DFT results

We ran r2SCAN+rVV10 on a Pca2_1 HfO2 (100) slab in vacuum (6 cation layers) (polar axis c, with 2 × (O replaced by 2 F) on each face per 25 Å² cell) (remark: not checked against measurements) and found that its surface stress along the cell's 5.01 Å edge (positive if tensile) is 0.48 N/m, its surface stress perpendicular to the cell's 5.01 Å edge (positive if tensile) is -0.50 N/m and its magnitude of the shear surface stress along the cell's 5.01 Å edge is 0.74 N/m.